First-principles data

| formula | symmetry | system | theory | volume [Å³/atom] |
|---|---|---|---|---|
| tetragonal Sc₂Ti₂Ni₇Pd₅ | I4̄2m, no. 121 | -3% (001) biaxial strain | DFT-r2SCAN | 13.0 |